Mo3Al in Pm-3n, Bi in solid solution, chemical potentials bounded by the elemental phases or spontaneous vacancy formation, competing compounds not considered
functional: RPBE on r²SCAN geometries
remark: the same calculation in r2SCAN missed its lab check; this route is in doubt
Q (V_Mo mechanism, equilibrium, Mo-rich, from the most stable site): 6.92 eV
activation energy for Mo-vacancy-mediated diffusion at equilibrium under Al-rich conditions, referenced to the most stable site: 5.39 eV